BEEF-vdW on rev-vdW-DF2 geometries predicts that an ordered monolayer of the carboxylic acid C13H26O2 (R-COOH → RCOO* + ½ H2, R = dodecyl) on bare Ni(111) (5.5 molecules per nm², 2 per cell) (remark: not checked against measurements; uncertain by about 0.2 μB) has a m_spin(coated FM slab) − m_spin(uncoated FM slab) of 0.2 μB per molecule.